Simulation summary

formula	symmetry	system	theory	formation energy E_f [eV]	expt.
Y4N2Se2S	C2/m	neutral N vacancy, N-rich	DFT-r2SCAN	3.63	-
Cu2MgSiTe3S	Cm	neutral Te vacancy, Te-rich	r2SCAN+rVV10	2.33	-
Ni3Pt7	C2/m	neutral vacancy on the platinum sublattice (VPt), at the Pt-rich extreme	DFT-r2SCAN	1.05	-
Pb3SnTe4	P4/mmm	neutral vacancy on the tellurium sublattice (VTe), at the Te-rich extreme	r2SCAN+rVV10	2.20	-
Cd3BeS4	I-42m	neutral vacancy on the cadmium sublattice (VCd), at the Cd-rich extreme	r2SCAN+rVV10	3.95	-
La4PdSi3	Pmm2	neutral vacancy on the palladium sublattice (VPd), at the Pd-rich extreme	DFT-r2SCAN	1.99	-
6H-SrMnO3	P6_3/mmc	neutral vacancy on the oxygen sublattice (VO), at the O-rich extreme	DFT-r2SCAN	2.77	-
ilmenite NaBiO3	R-3	neutral O vacancy, O-rich	DFT-r2SCAN	1.59	-
Pb	Fm-3m	neutral lattice vacancy (VPb), at the Pb-rich extreme	r2SCAN+rVV10	0.53	Pb (fcc, Fm-3m): vacancy formation energy = 0.53 eV
rhombohedral Bi2Se3	-	neutral vacancy on the bismuth sublattice (VBi), at the Bi-rich extreme	r2SCAN+rVV10	2.88	-
ordered Ga0.5Al0.5Te	P-6m2	neutral vacancy on the gallium sublattice (VGa), at the Ga-rich extreme	DFT-r2SCAN	1.99	-
FeRh5Ga4	P4/mmm	neutral vacancy on the rhodium sublattice (VRh), at the Rh-rich extreme	r2SCAN+rVV10	1.23	-